Crystal	Case	Theory	Largest iodine–carbon–iodine bond angle [°]
gaseous CClI3⁻	doublet, anion of: chlorotriiodomethane	ωB97X-D3(BJ)	110
gaseous CBrI3⁻	doublet, anion of: bromotriiodomethane	ωB97X-D3(BJ)	110